Calculated properties

We ran WC on Mo2SbS2 [P21/m] (-2% biaxial strain in the (001) plane) and found that its calculated electronic band gap is 0.00 eV.

We ran HSE03 on a freestanding sheet of WMoTe4 (tungsten molybdenum telluride) (under an in-plane biaxial strain of +2.4%) and found that its calculated electronic band gap is 1.27 eV.

We ran HSEsol on NaGeNO [Pca21] (+4.5% shear strain between [001] and [010]) and found that its calculated smallest direct gap is 4.402 eV.

When ZrCr6AlSn5 [P-6m2] is calculated with GGA-PBE, the magnetic moment is 0.00 μB per atom.

When Pb3Zr2SnO9 (lead zirconium tin oxide) [P4/mmm] (P = 3 GPa) is calculated with GGA-PBEsol, the cell volume per atom is 13.8 Å3/atom.

When WCrAs2Cl2 [P-6m2] is calculated with LDA (VWN), the DOS near E_F (about ±0.2 eV) is 0.794 states/eV per atom and the max. atomic spin moment m_s is 0.003 μ_B.

We ran r²SCAN on InGa2Al3As6 (indium gallium aluminum arsenide) [P31m] and found that its crystallographic density D_x is 4.588 g/cm³, its nearest-neighbor distance averaged over all atoms is 2.469 Å, its lattice constant a is 7.016 Å, its unit-cell parameter c is 6.662 Å and its average As-site bond length (4 nearest neighbors) is 2.488 Å.

When NbP [I41md] (+1.6% biaxial strain in the (001) plane, other dimensions held) is calculated with GGA-PBE, the wavenumber of the lowest-lying optical phonon at the Brillouin zone centre (negative if imaginary) is 172.8 cm^-1.

When Si5GeP8 [Pm] is calculated with GGA-PBE, the crystallographic density D_x is 2.566 g/cm³, the nearest-neighbor distance averaged over all atoms is 2.253 Å, the lattice constant a is 9.652 Å, the lattice constant b is 3.649 Å, the unit-cell parameter c is 9.678 Å and the ∠(a, c) of the conventional cell is 118.9 °.

We ran MACE-MPA-0 (machine-learned potential) on α-Si3N4 [P31c] (-2.4% isotropic strain within the (0001) plane) and found that its energy relative to the unstrained structure is 17.70 meV per atom and its average in-plane stress (σ_xx + σ_yy)/2 (tensile > 0) is -11.29 GPa.

When matlockite-type SrFBr [P4/nmm] ([001], [110] shear strain component = +5.4%) is calculated with WC, the calculated smallest direct gap is 4.946 eV.

When Cs2Fe3ZrF12 (cesium iron zirconium fluoride) [R-3m] is calculated with GGA-PBE (remark: doubtful), the magnetic moment is 0.67 μB per atom.